Formula; Space group; System; Functional; Remark; Result
low-density a-InGaZnO4 (ρ = 5.53 g/cm³); -; "O atom (bonded to 2 In and 2 Zn; 3.43 Å from the defect) at interstitial H (charge +1; as a hydroxyl; nearest metals Zn at 2.4 Å, In at 2.6 Å, In at 2.7 Å, Ga at 2.9 Å and In at 3.4 Å)"; LAK on r2SCAN geometries; "such values missed their lab check; a learned potential made the glass; includes a lasting rearrangement of the glass"; C_Q(¹⁷O) -1.34 MHz
ordered Hf0.5Zr0.5O2; Pc; Si_Hf–N_O, ordered alloy, lowest-energy configuration for each charge state; r²SCAN; not checked against measurements; "relaxation volume for q = -1, E_F at the VBM 8.4 Å3; relaxation volume (charge state -1, electron reservoir at the CBM) 6.3 Å3; dE_f/dε_∥ ((001) biaxial strain, tension positive, charge state -1, E_F = E_VBM) -142 meV/%; strain sensitivity of the charged-state formation energy at the VBM, q = -1, uniaxial tensile stress along [100], signed per unit tensile strain -37 meV/%"
electron-attachment-induced fragmentation of vapor-phase IrHF into IrF⁻ and neutral H; -; -; r2SCAN-D4//ωB97X-D3(BJ); "not checked against measurements; a ground state's spin is unsure"; minimum energy thermochemically required for the reaction at 0 K 1.09 eV
reaction Ru(EtCp)(dmpd)* → Ru(dmpd)* + (EtCp)* on Ru(0001) precovered with 5.0 O per nm²; -; 1.59 nm² cell, dmpd: 2,4-dimethylpentadienyl; harmonic transition-state theory on optB88-vdW//rev-vdW-DF2; "the same calculation in rev-vdW-DF2 missed its lab check on clean surfaces' barriers; the saddle is mainly another motion than the bond's breaking; may be too fast, as any rise to the separated fragments isn't counted"; "lg(k_fwd/s⁻¹) at 200 °C -6.9; lg(k_fwd/s⁻¹) at 300 °C -3.4; lg(k_fwd/s⁻¹) at 400 °C -0.9; log10 of the reactive sticking coefficient at 300 °C, neglecting site blocking by the layer -6.0"
β-Si3N4(0001) with 6.0 NH2 and 6.0 NH per nm²; -; "band of the antisymmetric N-H stretch of hydrogen-bonded NH2 bonded to Si (the lower in wavenumber of 2 such; 3 modes per cell) at the reacting site after the step N-MoF5* + N2H4 → N-MoF4(NHNH2)* + HF (earlier: MoF6 binds at N-H and loses F as HF; one surface proton had also moved), 1.5 nm² cell"; r2SCAN+rVV10; "such values missed their lab check in r2SCAN+rVV10; the product may have lower forms"; "lower end of the band's harmonic frequency range 3556 cm-1; highest harmonic normal-mode frequency within the band 3575 cm-1"
Si in place of one Ti atom 0.6 Å below the Si/Ti-terminated C54-TiSi2(131) surface; -; c > b > a cell setting; RPBE on rescaled rev-vdW-DF2 geometries; "the same calculation in rev-vdW-DF2 missed its lab check on pure metals; metastable, as a structure with a displaced host atom lies lower"; "energy to replace one titanium atom with silicon using the elemental solids as reservoirs 2.64 eV; segregation energy E_seg with respect to the same type of site at a depth of 4.6 Å (negative if this site is favoured) -1.07 eV"
clean (110) surface of molybdenum; -; "reaction MoCl5 → MoCl5* (between the inhibitors) at a full inhibitor layer of butylamine (bound by BuNH2 → C4H10N* + ½ H2; 5.9 per nm²), less one molecule per cell,, in-plane cell area 1.54 nm²"; rev-vdW-DF2//r2SCAN+rVV10; "not checked against measurements; the top may be a constrained point on the way into the layer"; E_TS relative to the separated reactants -0.81 eV
diamond cubic Si; Fd-3m; Ge on Si's site next to Zn on Si's site, charge +1, spin 3/2, about C3v symmetry, nucleus: Si with 4 Si at 2.35 to 2.36 Å, 3.82 Å from the atom with the most spin, mean of 3 alike; HSE06; "the ground state is unsure; probably depends on the cell's size; sensitive to the k-mesh; the isotropic part lacks core polarization"; "isotropic hyperfine constant a(²⁹Si) 0.05 MHz; anisotropic part b of the silicon-29 hyperfine interaction (where A∥ = a + 2b) -1.42 MHz"